r²SCAN predicts that a Ga atom (bonded to 4 O; 3.60 Å from the defect) at an O vacancy (charge +2; the missing O was bonded to 2 In and 1 Ga; nearest metals In at 2.3 Å, In at 2.5 Å, Ga at 3.0 Å, In at 3.2 Å and Ga at 3.4 Å) in amorphous form of InGaZnO4 (remark: such values missed their lab check; a learned potential made the glass) has a ⁷¹Ga quadrupole coupling C_Q (eQV_zz/h) of 30.3 MHz and an electric field gradient asymmetry parameter of 0.80.